Q: What does B3LYP-D4/C-PCM with no outer waters give for aqueous [Y(OH)4(H2O)2]⁻ (distorted octahedral, singlet)?
A: The shortest bond length from Y to hydroxide is 2.171 Å, the longest bond length from Y to hydroxide is 2.255 Å and the bond length from Y to water is 2.604 Å.